Computed values

Ge5Sn in I-4m2, #119 / PBE / D(E) averaged from about 0.2 eV below to about 0.2 eV above E_F 0.059 states/eV per atom
MgPb2S2Se in Imm2, #44, -1.5% biaxial strain parallel to (001) / PBEsol / electron band mass 0.22 m_e